Simulation summary

clean Pd(111) surface, surface Pd atom (bonded to H and 9 Pd, and to Si of the adsorbate; 0.1 Å above the adsorbate-free surface's top heavy atom) beside reacted SiH2I2 (split into SiH (on Pd), H (on Pd) and 2 × I (on Pd)), coverage 0.95 × 10¹⁴ cm⁻² / r2SCAN+rVV10 (remark: other products may be lower) / interatomic distance between bonded Pd and H atoms: 1.84 angstrom / minimum Pd–Pd bond length: 2.73 angstrom / Pd-Pd bond length (max): 2.85 angstrom / Pd(surface)-Si(adsorbate) bond distance: 2.25 angstrom